Simulation summary

Compound & Case & Theory & Remark & Result \\
\hline
TS3 for In–O cleavage by H3PO4 in the In2O3 cluster model In(OH)2(H2O)-OIn(OH)2(H2O) in aqueous solution & 3 further explicit waters, etchant at 1 mol/L, a path on which the metal first binds the new group; at this point: In-O forms & B3LYP-D4/C-PCM & - & distance between the central In and the leaving O 2.188 Å; magnitude of the imaginary frequency ν‡ 66 cm-1; In-O distance (forming bond) 2.693 Å; entering group–reaction centre–leaving group angle 88 ° \\
ZnO & bismuth-for-zinc substitution (BiZn), lowest-energy configuration for each charge state & DD-r2SCAN & not checked against measurements & relaxation volume at charge +2, Fermi level at the top of the valence band 16.7 Å3; V_rel (q = +2, E_F = CBM) 21.7 Å3; dE_f/dε_∥ ((001) biaxial strain, tension positive, charge state +2, E_F = E_VBM) -216 meV/%; slope of defect formation energy vs. tensile strain, uniaxial stress along [100], charge +2, Fermi level at the valence band edge -59 meV/% \\
alpha-quartz SiO2 & germanium–phosphorus complex (GeSi–PSi), charge 0, spin 1/2, about C1 symmetry, nucleus: O with 1 P at 1.49 Å and 1 Ge at 2.12 Å, 2.12 Å from the atom with the most spin & PBEsol on HSE06 geometries & this charge is never the stable one & ¹⁷O A_iso -168 MHz; ¹⁷O dipolar hyperfine coupling T (A∥ = a_iso + 2T) -20.6 MHz; e²qQ/h for ¹⁷O -4.76 MHz; Voronoi spin population of the atom 0.152 electrons \\
vacant O site with 2 N occupying 2 adjacent O sites, near the amorphous Al2O3/amorphous InGa3Zn2O8 interface & in the amorphous InGa3Zn2O8, 0.3 Å away from interface 1 & HSE06 & one site in one model; the defect moves or rebonds away from this site; includes a wider rearrangement of the stack; this method missed its lab check & E_t − E_v (+4/+3), a-InGa3Zn2O8 1.89 eV \\
amorphous In-Zn mixed oxide with a molar In-to-Zn ratio of 5:1 & In atom (neighbours O at 2.04, 2.06 and 2.07 Å; nearest metal Zn at 3.09 Å; 1.73 Å from the defect) with the most spin in its sphere at an O vacancy (charge +1; the missing O was bonded to 1 In and 2 Zn; nearest metals In at 1.7 Å, Zn at 2.1 Å, Zn at 2.7 Å, In at 3.6 Å and In at 3.6 Å) & HSE06 on r2SCAN geometries & not checked against measurements; a learned potential made the glass; this method's Ga and In couplings were 30 to 70% too small in two measured radicals; the isotropic part lacks core polarization; this form is never the stable one in HSE06 & ¹¹⁵In isotropic hyperfine coupling constant 3637 MHz; ¹¹⁵In HFCC (smallest-magnitude principal component) 3522 MHz; intermediate-magnitude principal value of the ¹¹⁵In hyperfine tensor 3524 MHz; A_max(¹¹⁵In) (hyperfine principal value of largest magnitude) 3864 MHz \\
MgO(111) (hydroxylated, bridging OH: 13.1 nm⁻²) & surface O atom (bonded to H and 3 Mg, and to Mg of the adsorbate; 0.1 Å above the adsorbate-free surface's top heavy atom; one of 2 alike) beside the adsorbed product of the step O-Mg(C5H5)* + H2O → O-Mg(OH)* + CpH (earlier: MgCp2 binds at O-H and loses Cp as CpH), coverage 1.09 × 10¹⁴ cm⁻² & HSE06 ΔSCF on r2SCAN+rVV10 geometries & its lab check passed, but had no case like this; the product may have lower forms & binding energy E_b of the oxygen 1s level with respect to the vacuum level of the surface without adsorbates (calibrated to one measured line) 534.66 eV; O 1s binding energy shift relative to the substrate peak 2.57 eV \\
SiO2/Si0.75Ge0.25(110) system with the in-plane lattice parameter fixed to that of Si & Si atom (bonded to 1 O at 1.88 Å and 3 Si at 2.33 to 2.37 Å; 2.5 Å from the defect's centre; 0.7 Å into the Si0.75Ge0.25 from the interface) at interstitial H (charge +1; 1.3 Å into the amorphous SiO2 from the interface) in a stack & HSE06 ΔSCF & atoms' shifts narrowly missed their lab check; one small model of the interface; the frozen core made Si's shifts 12% too large in test molecules & Si 2p core-level shift relative to the same atom in the defect-free structure 0.82 eV \\
gas-phase electron-impact dissociative ionization e + IrCl(CO) → IrCl⁺ + CO + 2e & - & PBE0-D3(BJ)//ωB97X-D3(BJ) & not checked against measurements & thermodynamic threshold energy at 0 K 11.80 eV \\
O vacancy (V_O) in an MIM stack of amorphous Ta2O5 with TiN(001) electrodes, 5.2 more O atoms/nm² & N = 8.6×10¹³ cm⁻², 1.9 Å from the electrode's outermost plane at interface 2, site with 1 Ta and 1 Ti bonds & PBEsol & one site in one model; only metastable here; only its sign was checked against measurements & shift in electron barrier height (positive if the EWF increases) -0.20 eV \\
Al(CH3)Cl2/θ-CuAl2(001) (Al-terminated) & - & RPBE//rev-vdW-DF2 & the same calculation in rev-vdW-DF2 missed its lab check & binding energy to the surface (negative if bound) -0.94 eV; formation energy w.r.t. Al(s) + CH4(g) + HCl(g) + H2(g) -2.36 eV \\
monoclinic HfO2 & phosphorus-for-oxygen substitution (PO), lowest-energy configuration for each charge state & r2SCAN & not checked against measurements & min eig(P_ij), elastic dipole tensor, q = -1, E_F − E_VBM = 0 (positive for expansion) -2.8 eV; elastic dipole tensor, middle principal component, q = -1, E_F at VBM, positive if the defect expands the lattice 11.5 eV; largest eigenvalue of the defect force-dipole tensor at charge -1, with the Fermi level at the valence band edge (positive when the defect expands the lattice) 25.9 eV \\
single Zr atom on freestanding h-BN monolayer with a 21.8° tilt grain boundary of pentagon-heptagon (5-7) pairs containing B-B bonds & at the transition state for crossing the sheet & r2SCAN+rVV10 & - & height above the mid-plane of the sheet -0.08 Å; atoms-in-molecules (AIM) charge on Zr 1.78 e; local magnetic moment on the Zr atom from Hirshfeld partitioning 0.43 μB; net spin moment 2 μB; closest Zr–N distance 2.03 Å; closest Zr–B distance 2.12 Å \\